{"compound": "a free-standing (001) film of 6 cation layers cut from polar orthorhombic (Pca21) HfO2", "system": "polar axis c, with 1 H2O taken up on each face per 26 Å² cell, faces named by its polarization as cut", "method": "r²SCAN on r²SCAN+rVV10 geometries", "remark": "not checked against measurements; the film left that phase as it relaxed, and what it became depends on the search", "excess energy per surface area (mean of both faces, relative to the crystal and free H2O at 0 K) [J/m²]": 0.781, "energy relative to the bulk monoclinic (P21/c) phase and free H2O at 0 K [meV per cation]": 274.4}
{"compound": "the reaction BHI* → BH* + I* on Mo(110)", "method": "r²SCAN+rVV10//rev-vdW-DF2", "remark": "not checked against measurements", "reaction energy (each species adsorbed separately) [eV]": -1.16}
{"compound": "gaseous Pd(allyl)(OH)", "system": "name: (allyl)(hydroxo)palladium", "method": "ωB97M-V//ωB97X-D3(BJ)", "C 2p share of the extra electron's orbital in the relaxed anion [%]": 50, "Pd 4d share of the extra electron's orbital in the relaxed anion [%]": 37, "O 2p share of the extra electron's orbital in the relaxed anion [%]": 8, "root-mean-square radius of the extra electron's orbital in the relaxed anion [Å]": 2.0}
{"compound": "In-Ga-Zn oxide (amorphous, 3:1:2 metal atomic ratio)", "system": "O atom (neighbours Zn at 1.93 Å (which has 5 O), Zn at 1.97 Å (4 O), In at 2.13 Å (5 O), In at 2.17 Å (6 O); 2.39 Å from the defect) at interstitial H (charge 0; as H on metal; nearest metals Zn at 1.7 Å, In at 1.9 Å, In at 2.8 Å, Zn at 2.9 Å and Zn at 3.0 Å)", "method": "r2SCAN", "remark": "a learned potential made the glass; the structure isn't a minimum in HSE06; this form is never the stable one in HSE06", "net s spin on the atom (in its PAW sphere) [electrons]": 0.003, "net p spin on the atom (in its PAW sphere) [electrons]": 0.110}